Computed values

* negatively charged NV center in cubic SiC with one side C atom and strain components of +2%, +2% and −1%: VASP (PBE) spin-Hamiltonian parameter D 1326 MHz, non-axial zero-field splitting parameter E 530 MHz, A_iso(¹³C, C1) 40.4 MHz
* monoclinic Zn2ZrTiN4 (space group Pc, monoclinic): HSE06+D3 theoretical E_gap 3.6 eV
* Si-terminated 3C-SiC(111) surface with 2/3 ML H and 1/3 ML CCH at a strain of −2%: VASP (PBE) ΔE_graft -0.0307 eV per site
* Si-doped AlGaN (30% Al, [Si] = 10^19 cm⁻³) grown at 1200 °C with Δμ(N) = −1 eV: VASP (PBEsol, Makov-Payne) log₁₀ of the free-electron density ne in cm⁻³ 19.00, log10 of the total cation vacancy concentration (free and bound) in cm⁻³ 8.362, donor supersaturation -0.755 eV
* Ge grown at 600 °C and doped with Ga to 10^20.25 cm⁻³: our DFT code (r²SCAN) (remark: in holes, at the solubility limit) log₁₀ of the upper limit on doping in cm⁻³ 20.75
* LaNiSn (space group Pnma): DFT-r2SCAN magnetic moment 0.0 μ_B/atom
* cubic CeOs2 (space group Fd-3m, cubic): DFT-PBE formation enthalpy -0.2 eV atom⁻¹
* hexagonal FeWN2 (space group P63/mmc, hexagonal): DFT-r2SCAN formation enthalpy -0.3 eV atom⁻¹
* AcCuC (space group C2/m), (201) surface: DFT-r2SCAN surface formation energy 0.8 J m⁻²
* InSe doped to 10^16.65 cm⁻³ with magnesium and grown at 600 °C with the anion chemical potential a fraction 0.8 of the way from the anion-poor to the anion-rich limit: VASP (PBEsol with hybrid band edges) log10 of the hole concentration in cm⁻³ 1.138
* BN: monolayer hexagonal BN with 3 Si added, structure adcbe6: our DFT code (PBEsol) energy difference ΔE with respect to the starting configuration -0.88 eV
* cubic AcMg3 (space group Fm-3m, cubic): DFT-PBE formation enthalpy -0.1 eV atom⁻¹
* SnSe doped to 10^19.7 cm⁻³ with silver and grown at 700 °C with the anion chemical potential a fraction 0.9 of the way from the anion-poor to the anion-rich limit: VASP (PBEsol with hybrid band edges) log10 of the hole concentration in cm⁻³ 19.81, decimal logarithm of the compensation charge density in cm⁻³ 17.83, log10 concentration at the solubility limit (at./cm³) 19.58, thermodynamic supersaturation 0.0322 eV
* GaAs doped to 10^19.7 cm⁻³ with zinc and grown at 550 °C with the anion chemical potential a fraction 1 of the way from the anion-poor to the anion-rich limit: VASP (PBEsol with hybrid band edges) (remark: in holes, at the solubility limit) log₁₀ of the upper limit on doping in cm⁻³ 19.30
* tetragonal CsLiIr4Si4 (space group P4/mmm, tetragonal), (001) facet: DFT-PBE surface formation energy 0.3 J m⁻²
* rhombohedral NaSr3NbO6 (space group R-3c, rhombohedral): DFT-r2SCAN magnetic moment 0.0 μ_B/atom
* trigonal W2CO2 (space group P3m1, trigonal), (0001) facet, alternative slab cut: DFT-r2SCAN surface formation energy 0.0 J m⁻²
* SrBeSi (space group P63/mmc), (10-13) surface: DFT-r2SCAN surface formation energy 1.1 J m⁻²
* orthorhombic NaYCdF6 (space group Imm2, orthorhombic): DFT-r2SCAN formation enthalpy -3.5 eV atom⁻¹
* rhombohedral Zr5Al2C3 (space group R-3m, rhombohedral): DFT-r2SCAN average volume per atom 17 Å3/atom
* TiN: the TiN(001) surface with 2 Cl and 1 H added, and 1 Ti removed, structure 587a40: our DFT code (PBEsol) energy difference ΔE with respect to the starting configuration -0.26 eV
* orthorhombic Gd2Ru2Al (space group Cmce, orthorhombic), (010) facet: RPBE dissociation barrier of adsorbed N2 (RPBE) 1.16 eV, RPBE activation energy for N2 dissociation from the gas phase 0.75 eV, E_ads(dissociated N2, adjacent fragments, RPBE) -0.88 eV, RPBE transition-state energy for N2 dissociation 0.75 eV, RPBE E_ads(N2, molecular) -0.41 eV
* cubic perovskite SrSiO3: r²SCAN+rVV10 crystal density 5.59 g/cm3, E_hull (compound itself excluded from the hull) 225 meV atom⁻¹, energy of cohesion 6.15 eV atom⁻¹ [experiment: SrSiO3 (monoclinic, C2/c): density 3.65 g/cm³]
* LaGa2 (space group P6/mmm): a learned potential, on slabs that it relaxed and DFT didn't mean surface energy γ of the equilibrium morphology (slabs relaxed by ML force field, not by DFT) 1.19 J m⁻², Wulff area fraction of the main facet family from slabs relaxed with a machine-learning potential but not with DFT 91 %, Wulff shape flatness (MLIP-relaxed slabs, no DFT relaxation) 1.08, Wulff shape elongation (MLIP-relaxed slabs, no DFT relaxation) 1, sphericity Ψ of the Wulff construction from slabs optimized with a machine-learned interatomic potential and not with DFT 0.91